Computed values

In4NAs2P in P3m1; GGA-PBEsol; E_form 0.0 eV/atom